When Ag diffusion along the Σ17 (410)[001] symmetric tilt grain boundary in fcc Cu is calculated with RPBE (remark: the same calculation in r2SCAN missed its lab check), the substitutional Ag energy relative to the most stable Ag site there is 0.00 eV, the energy of the Ag–vacancy complex on Cu sites above the most stable Ag configuration there is 0.38 eV and the ΔE_int for Ag (interstitial or interstitialcy, relative to the most stable Ag state there) is 0.30 eV.